First-principles data

Mg₂N₄WZn (#31), (230) face
functional: r2SCAN+rVV10
specific surface energy: 1.44 J/m²

O₃TlV (#14)
functional: DFT-r2SCAN
cell volume per atom: 16.7 Å3/atom

As₃Se₆Tb₇ (#162)
functional: r2SCAN+rVV10
remark: 4f levels left out
theoretical band gap: 0.56 eV

MoZn4In7Sn4P15Cl (P1), (011) surface
functional: DFT-r2SCAN
specific surface energy: 0.65 J/m²